First-principles data

RPBE predicts that triclinic SnGeSi2O8 (P1) (remark: doubtful: it includes the strain energy of another functional's geometry) has a mixing energy relative to GeSiO4 and SnSiO4 in the Pc structure of -14.84 meV atom⁻¹.